First-principles data

According to r2SCAN+rVV10, a sheet of Bi2Sb2SeTe5 [C2/m] (2 layers) has a conduction band minimum below the vacuum level of 4.5 eV.

At the PBE level, a (0 0 1) slab of Nb5Sb4 [I4/m] (5.4 Å film) shows a work function φ of 4.4 eV.